Calculated properties

compound, case, theory, remark, result
AbC BcA-stacked parallel CdI2 bilayer, "sites lettered from the bottom, anions in capitals", HSE06 on r²SCAN+rVV10 geometries, not checked against measurements, calculated band gap 3.2 eV
SrZrO3 perovskite containing 1 zirconium vacancy and 2 oxygen vacancies per 8 formula units, "lowest arrangement found, stress-free, space group P1", HSE06 on r²SCAN+rVV10 geometries, not checked against measurements; the perovskite cell is partly reconstructed, calculated band gap 4.7 eV
antipolar orthorhombic Hf0.5Zr0.5O2 (Pbca) with 3.12% of the cations replaced by Y and 1.56% of the anions by H, "stress-free, one quasi-random Zr16Hf15YO63H cell", HSE06 on r²SCAN+rVV10 geometries, not checked against measurements, calculated band gap (counting any defect levels) 5.6 eV
"o-Hf0.5Zr0.5O2 (Pca2₁, polar) with 3.12% of O sites vacant and uncompensated", "(001) film at -2% biaxial strain, one quasi-random Hf16Zr16O62 cell, lowest unconstrained path found for polarization reversal in 32 formula units", HSE06 on r²SCAN+rVV10 geometries, -, calculated band gap (at the transition state) 2.4 eV
"Hf0.5Zr0.5O2:(Y,H) in the polar Pca2₁ phase, 6.25% cation-site Y and 3.12% anion-site H", "stress-free, one quasi-random Hf15Zr15Y2O62H2 cell, uniform polarization reversal with the polar and spacer layers swapping roles", HSE06 on r²SCAN+rVV10 geometries, the band's highest image may be no saddle; another path to the same state is lower, calculated band gap (at the transition state) 6.0 eV
polar orthorhombic (Pca21) Hf0.5Zr0.5O2 with Li on 6.25% of the cation sites and compensating vacancies on 4.69% of the O sites, "stress-free, one quasi-random Hf15Zr15Li2O61 cell, lowest unconstrained path found for polarization reversal in 32 formula units", HSE06 on r²SCAN+rVV10 geometries, the polar phase is strongly distorted, calculated band gap (at the transition state) 5.5 eV
Na-doped antipolar orthorhombic Pbca ZrO2 with 6.25% Na on the cation sites and 4.69% charge-compensating O vacancies on the O sites, "stress-free, one quasi-random Zr30Na2O61 cell", HSE06 on r²SCAN+rVV10 geometries, not checked against measurements, calculated band gap (counting any defect levels) 5.3 eV
antipolar orthorhombic (Pbca) HfO2 with Ag on 6.25% of the cation sites and compensating vacancies on 4.69% of the O sites, "stress-free, one quasi-random Hf30Ag2O61 cell", DFT (PBEsol), not checked against measurements, calculated band gap (counting any defect levels) 2.5 eV
wurtzite Zn0.67Mg0.33O with Ca on 16.7% of the cation sites, "stress-free, one quasi-random Zn24Mg16Ca8O48 cell, uniform polarization reversal through the layered hexagonal structure", HSE06 on r²SCAN+rVV10 geometries, -, calculated band gap (at the transition state) 3.6 eV
"layered hexagonal phase of GaN with a gadolinium cation fraction of 33.3%, constrained to stay flat", "clamped to the wurtzite phase's (0001) plane at -1% biaxial strain, one quasi-random Ga32Gd16N48 cell", DFT (r2SCAN), the same calculation in HSE06 missed its lab check; 4f levels left out, calculated band gap (counting any defect levels) 1.4 eV
"P42/nmc-phase ZrO2 whose cation sites are 6.25% Tm and whose O sites are 1.56% vacant, the vacancies compensating the dopant", "stress-free, one quasi-random Zr30Tm2O63 cell", HSE06 on r²SCAN+rVV10 geometries, not checked against measurements; 4f levels left out, calculated band gap (counting any defect levels) 5.6 eV
perovskite SrHfO3 with 2 substitutional In_Hf and 1 V_O in 8 formula units, "lowest arrangement found, stress-free, space group Pm", DFT-LDA, not checked against measurements, calculated band gap 2.4 eV
Hf0.5Zr0.5O2 in space group Pca2₁ (No. 29), "(101) film at +3% biaxial strain, one quasi-random Hf16Zr16O64 cell, lowest unconstrained path found for polarization reversal in 32 formula units", HSE06 on r²SCAN+rVV10 geometries, -, calculated band gap (at the transition state) 5.6 eV
Gd-doped antipolar orthorhombic Pbca HfO2 with 6.25% Gd on the cation sites and 1.56% charge-compensating O vacancies on the O sites, "clamped to the polar phase's (001) plane at +1% biaxial strain, in its own lowest orientation, one quasi-random Hf30Gd2O63 cell", HSE06 on r²SCAN+rVV10 geometries, not checked against measurements; 4f levels left out, calculated band gap (counting any defect levels) 5.5 eV
"Mg+Ge co-substituted rocksalt GaN (cation-site fractions: 25% Mg, 25% Ge)", "stress-free, one quasi-random Ga24Mg12Ge12N48 cell", HSE06 on r²SCAN+rVV10 geometries, this method missed its lab check, calculated band gap (counting any defect levels) 2.5 eV
"Si/Ti co-substituted HfO2 (monoclinic, P21/c) with cation fractions of 6.25% and 6.25%, respectively", "stress-free, one quasi-random Hf28Si2Ti2O64 cell", r²SCAN+rVV10, not checked against measurements; a more distorted form of the stress-free monoclinic phase is lower, calculated band gap (counting any defect levels) 3.4 eV
"CdI2-type bilayer PbBr2, parallel layers, stacking AbC BcA", "sites lettered from the bottom, anions in capitals", HSE06 on r²SCAN+rVV10 geometries, not checked against measurements, calculated band gap 3.6 eV
polar orthorhombic (Pca21) HfO2 with Sc on 6.25% of the cation sites and compensating vacancies on 1.56% of the O sites, "clamped to the polar phase's (111) plane at -3% biaxial strain, in its own lowest orientation, one quasi-random Hf30Sc2O63 cell", HSE06 on r²SCAN+rVV10 geometries, not checked against measurements, calculated band gap (counting any defect levels) 5.0 eV
perovskite SrZrO3 with 1 substitutional Sr_Zr and 1 V_O in 8 formula units, "lowest arrangement found, stress-free, space group P1", DD-PBE0 on r²SCAN+rVV10 geometries, not checked against measurements, calculated band gap 4.6 eV